Task: estimate the a collision-limit estimate on r2SCAN-D4//PBE0-D3(BJ) result for the gas-phase reaction Ti(NMe2)3(OAc) → Ti(NMe2)3 + OAc (remark: not checked against measurements).
Answer: upper bound on log10(k∞/s⁻¹) at 200 °C -31.4, upper bound on log10(k∞/s⁻¹) at 300 °C -22.5 and upper bound on log10(k∞/s⁻¹) at 400 °C -16.2

Q: What does r2SCAN-D4//ωB97X-D3(BJ) give for the gas-phase dissociation WFCl → WCl + F (remark: not checked against measurements; includes a large, rough spin-orbit shift; a ground state's spin is unsure)?
A: The energy required to break the bond at T = 0 K is 5.66 eV.